## on Ir(111), the step Ir(cyclo-CCHCHCHCH)(C2H4)2(a) → Ir(C2H4)2(a) + cyclo-CCHCHCHCH(a)
harmonic transition-state theory on r²SCAN+rVV10//rev-vdW-DF2 results
remark: the same calculation in rev-vdW-DF2 missed its lab check on barriers; the saddle has no imaginary mode on a rigid slab; the saddle is mainly another motion than the bond's breaking
log10 of the forward rate constant in s⁻¹ (200 °C): 4.7
log10 of the forward rate constant in s⁻¹ (300 °C): 6.3
log10 of the forward rate constant in s⁻¹ (400 °C): 7.4
log10 of the backward rate constant in s⁻¹ (300 °C, per site at unit coverages): 9.1